Computed values

We ran AMSET without the carriers' screening of phonons (r2SCAN's bands fitted to HSE06's, without spin-orbit coupling) on Sr3AsP2 (space group P-62m) (temperature: 600, bands: hse06, carriers: holes, doping: 19) and found that its mobility of holes at 600 K by AMSET is 12 cm²/(V s), its mobility of holes at 600 K by AMSET along the second-best axis is 9 cm²/(V s), its share of polar phonons in the pure crystal's scattering of holes at 600 K is 97 %, its rate at which polar phonons scatter holes in the pure crystal at 600 K is 211.9 per ps, its mobility with 10¹⁹ holes per cm³ at 600 K by AMSET is 11 cm²/(V s) and its conductivity with 10¹⁹ holes per cm³ at 600 K by AMSET is 17 S/cm.
We ran AMSET without the carriers' screening of phonons (r2SCAN's bands fitted to HSE06's, with spin-orbit coupling) on CuCdAuSiTe₄ (space group I-4) and found that its mobility of holes at 600 K by AMSET is 72 cm²/(V s), its peak power factor with holes at 600 K by AMSET is 21.9 μW/(cm K²), its Seebeck coefficient with 10¹⁹ holes per cm³ at 600 K by AMSET is 340 μV/K, its peak figure of merit with holes at 600 K for an assumed lattice is 0.78, its mobility of holes at 600 K by AMSET along the second-best axis is 66 cm²/(V s) and its rate at which polar phonons scatter holes in the pure crystal at 600 K is 52.0 per ps.
We ran AMSET without the carriers' screening of phonons (r2SCAN's bands fitted to HSE06's, with spin-orbit coupling) on Ba₃Rh(CN)₃ (space group P6₃/m) and found that its mobility of holes at 600 K by AMSET is 1 cm²/(V s), its peak power factor with holes at 600 K by AMSET is 4.5 μW/(cm K²), its Seebeck coefficient with 10¹⁹ holes per cm³ at 600 K by AMSET is 539 μV/K, its peak figure of merit with holes at 600 K for an assumed lattice is 0.24, its mobility of holes at 600 K by AMSET along the second-best axis is 1 cm²/(V s) and its rate at which polar phonons scatter holes in the pure crystal at 600 K is 582.5 per ps.
We ran AMSET without the carriers' screening of phonons (r2SCAN's bands fitted to HSE06's, with spin-orbit coupling) on Rb₂SiS₃ (space group C2/m) and found that its mobility of holes at 600 K by AMSET is 0.0 cm²/(V s), its peak power factor with holes at 600 K by AMSET is 0.3 μW/(cm K²), its Seebeck coefficient with 10¹⁹ holes per cm³ at 600 K by AMSET is 562 μV/K, its peak figure of merit with holes at 600 K for an assumed lattice is 0.02, its mobility of holes at 600 K by AMSET along the second-best axis is 0.0 cm²/(V s) and its rate at which polar phonons scatter holes in the pure crystal at 600 K is 1927.3 per ps.
When half-Heusler TiPdSn is calculated with AMSET without the carriers' screening of phonons (r2SCAN's bands fitted to HSE06's, with spin-orbit coupling), the mobility of holes at 600 K by AMSET is 29 cm²/(V s), the peak power factor with holes at 600 K by AMSET is 94.6 μW/(cm K²), the Seebeck coefficient with 10¹⁹ holes per cm³ at 600 K by AMSET is 542 μV/K, the peak figure of merit with holes at 600 K for an assumed lattice is 1.96, the mobility of holes at 600 K by AMSET along the second-best axis is 29 cm²/(V s) and the rate at which polar phonons scatter holes in the pure crystal at 600 K is 37.7 per ps.
When chalcopyrite ZnSnP2 (space group I-42d) is calculated with AMSET without the carriers' screening of phonons (r2SCAN's bands fitted to HSE06's, with spin-orbit coupling), the mobility of holes at 600 K by AMSET is 86 cm²/(V s), the peak power factor with holes at 600 K by AMSET is 52.3 μW/(cm K²), the Seebeck coefficient with 10¹⁹ holes per cm³ at 600 K by AMSET is 420 μV/K, the peak figure of merit with holes at 600 K for an assumed lattice is 1.31, the mobility of holes at 600 K by AMSET along the second-best axis is 87 cm²/(V s) and the rate at which polar phonons scatter holes in the pure crystal at 600 K is 37.8 per ps.
When AgCd2AlS4 (space group I-42m) is calculated with AMSET without the carriers' screening of phonons (r2SCAN's bands fitted to HSE06's, with spin-orbit coupling), the mobility of holes at 600 K by AMSET is 2 cm²/(V s), the peak power factor with holes at 600 K by AMSET is 8.7 μW/(cm K²), the Seebeck coefficient with 10¹⁹ holes per cm³ at 600 K by AMSET is 606 μV/K, the peak figure of merit with holes at 600 K for an assumed lattice is 0.45, the mobility of holes at 600 K by AMSET along the second-best axis is 2 cm²/(V s) and the rate at which polar phonons scatter holes in the pure crystal at 600 K is 437.8 per ps.
We ran AMSET without the carriers' screening of phonons (r2SCAN's bands fitted to HSE06's, with spin-orbit coupling) on Cu₂TeSe₃ (space group Cc) and found that its mobility of holes at 600 K by AMSET is 23 cm²/(V s), its peak power factor with holes at 600 K by AMSET is 23.7 μW/(cm K²), its Seebeck coefficient with 10¹⁹ holes per cm³ at 600 K by AMSET is 458 μV/K, its peak figure of merit with holes at 600 K for an assumed lattice is 0.92, its mobility of holes at 600 K by AMSET along the second-best axis is 26 cm²/(V s) and its rate at which polar phonons scatter holes in the pure crystal at 600 K is 61.7 per ps.